Calculated properties

compound, symmetry, functional, G-modulus [GPa], Young's modulus [GPa], Poisson's coefficient ν, density [g/cm3], bulk modulus [GPa], universal anisotropy index A^U
PtZnSb, F-43m, r²SCAN, 24.8, 69.7, 0.40, 10.7, 122, 0.14